Task: estimate the LDA result for a neutral vacancy on the Ag sublattice (next to 10 Ag and 2 Se) in Ag₅Se (P-62m, No. 189) (36-atom cell, Ag-rich) (remark: doubtful: it includes the strain energy of another functional's geometry).
Answer: E_form 0.86 eV

Q: What does r2SCAN+rVV10 give for a neutral Si vacancy (5-fold site) in CaNiSi3 (I4mm) (25-atom cell, from the pure elements)?
A: The E_form is 1.28 eV.